DFT results

amorphous GaZnO_x (Ga/Zn = 1/5), Zn atom (neighbours O at 1.95, 2.00, 2.01 and 2.02 Å; nearest metal Ga at 2.84 Å; 4.79 Å from the defect) at an O vacancy (charge +1; the missing O was bonded to 1 Ga and 2 Zn; nearest metals Ga at 1.7 Å, Zn at 1.9 Å, Zn at 2.3 Å, Zn at 3.3 Å and Zn at 3.6 Å) / LAK on r2SCAN geometries (remark: a learned potential made the glass; the structure isn't a minimum in HSE06; this form is never the stable one in HSE06) / net s spin on the atom (in its PAW sphere) 0.002 electrons / net p spin on the atom (in its PAW sphere) 0.002 electrons / net d spin on the atom (in its PAW sphere) 0.002 electrons
O interstitial in 1:2:1 (In:Ga:Zn) amorphous In-Ga-Zn oxide, at a site where it rests at charge 0 as a peroxide ion, with O bonded to Zn at 2.03 Å, In at 2.17 Å, and O bonded to In at 2.18 Å, In at 2.25 Å, In at 2.52 Å / HISS (remark: a learned potential made the glass; not checked against measurements, and a related check on crystals missed; a single hole may be bound too weakly; one site in one model) / transition level below conduction band (0/-1) 1.79 eV / transition level below conduction band (-1/-2) 2.01 eV / transition level above valence band (0/-1) 1.84 eV / transition level above valence band (-1/-2) 1.62 eV
diffusion of the interstitial H along the (211) twin boundary in C11b WSi2 / DFT-r2SCAN (remark: not checked against measurements) / migration barrier (along [1-20]) 0.40 eV / migration barrier (along [21-5]) 0.40 eV / migration barrier in the easiest direction minus the bulk's 0.10 eV / migration barrier in the easiest direction minus the bulk's, plus the segregation energy -0.71 eV
Al3Sc [Pm-3m], Ge on Al's site at the antiphase boundary on (111), with a shift of 1/2[1-10] / RPBE on rescaled r2SCAN geometries (VASP) (remark: not checked against measurements) / segregation energy (on the site nearest the fault plane, negative if bound) -0.186 eV
In-doped wurtzite Al0.83Sc0.17N with In on 2.08% of cation sites, stress-free, one quasi-random Al39Sc8InN48 cell, uniform polarization reversal through the layered hexagonal structure / DFT-PBEsol (remark: not checked against measurements) / switching barrier 128.2 meV per formula unit / energy of the reversed state relative to the start, with the dopants left in place 1.2 meV per formula unit / spontaneous polarization (half the charge switched along c) 123.1 μC/cm²
polar orthorhombic (Pca21) ZrO2 with Ge on 6.25% of the cation sites, (111) film at -1% biaxial strain, one quasi-random Zr30Ge2O64 cell, uniform polarization reversal through the tetragonal structure / DFT (LDA) (remark: the same calculation in r2SCAN+rVV10 missed its lab check; real films switch at far lower fields) / intrinsic coercive field from the path's steepest slope (forward) 11.8 MV/cm / intrinsic coercive field from the path's steepest slope (backward) 11.9 MV/cm
HfZrO4 (hafnium zirconate) [Pc], N-Si pair (N(O)–Si(Hf)), an ordered alloy, in its lowest form at each charge / DD-r2SCAN (remark: its two charges lie on unlike sites or axes; not checked against measurements) / transition level above valence band (+2/-1) 2.57 eV / pressure coefficient of the transition level's height above the valence band (+2/-1) 12 meV/GPa / pressure coefficient of the transition level's depth below the conduction band (+2/-1) 1 meV/GPa
RuO(OH) + O⁻ channel of DEA to gaseous RuO2(OH) / r2SCAN-D4//ωB97X-D3(BJ) (remark: not checked against measurements; a ground state's spin is unsure) / thermochemical threshold energy at 0 K 3.90 eV
amorphous HfO2 with a surface F density of 6.7 nm⁻², reaction aniline → NHPh* + H* (by N-H scission), 1.19 nm² cell / optB88-vdW//r2SCAN+rVV10 (remark: r2SCAN+rVV10 missed its lab check on barriers; includes a rearrangement of the surface; one patch of a glass that a learned potential made; the slab has a lower form) / activation barrier (from the adsorbed state) 1.27 eV
isolated slab with 6 metal-atom layers built from bulk ferroelectric Pca21 ZrO2 in the (001) orientation, polar axis c, 1×2 cell, with 2 × (OH⁻ added on the positive face and H⁺ added on the negative face), doped with 2 Al for Zr and 1 O vacancy per 53 Å² cell, dopants in the outermost cation layer at the polarization's positive face / r2SCAN+rVV10 (remark: not checked against measurements; includes a lasting rearrangement of the host) / solution energy (taking up corundum and giving off monoclinic ZrO2) 0.357 eV per Al
3C-gallium(III) phosphide, Sn at the Ga position, charge +1 / DFT-r2SCAN / on-site force constant of Sn (in any direction) 12.9 eV/Å²
amorphous In-Zn oxide (In:Zn = 1:1), H atom (neighbours In at 1.84 Å (which has 5 O), Zn at 1.93 Å (4 O); nearest O at 2.42 and 2.53 Å) at interstitial H (charge -1; as H on metal; nearest metals In at 1.8 Å, Zn at 1.9 Å, In at 2.5 Å, In at 2.8 Å and Zn at 2.8 Å) / LAK on r2SCAN geometries (remark: such values missed their lab check, which had only other elements; a learned potential made the glass; usually not the lowest form at this charge) / quadrupole coupling C_Q of ²H 0.055 MHz / field-gradient asymmetry η 0.12
gas-phase reaction Rh(hfac)(CO)2 → Rh(hfac)(CO) + CO, hfac: hexafluoroacetylacetonate / a collision-limit estimate on PBE0-D3(BJ) with Lindemann falloff (remark: not checked against measurements) / log10 of an upper bound on the rate constant in s⁻¹ (300 °C, in 100 Pa of N2) -2.2
AlN (aluminium nitride) [P63mc], wurtzite structure, in shear on (11-20) along [0001], other stresses relaxed / DFT-r2SCAN / strain normal to the plane (at 21% shear strain) -2.7 % / strain normal to the plane (at 24.5% shear strain) -3.8 %
SiH4 on 1 ML OH-capped 4H-SiC(0001) (one OH atop each top Si), coverage 1.02 per nm², intact / RPA@PBEsol//r2SCAN+rVV10 (remark: not checked against measurements; an idealized termination) / adsorption energy (negative if bound) -0.13 eV
gaseous (N,N'-diisopropylacetamidinato)copper dimer ([Cu(iPr-amd)]2), Cu atom (bonded to 2 N; one of 2 alike), isolated molecule / HSE06 ΔSCF on r2SCAN+rVV10 geometries (remark: its lab check passed, but lacked some of these elements; its calibration, in a metal, may not carry over; less sure for a transition metal in a compound) / core-level Cu 2p3/2 binding energy (from the vacuum level, calibrated to one measured line) 937.54 eV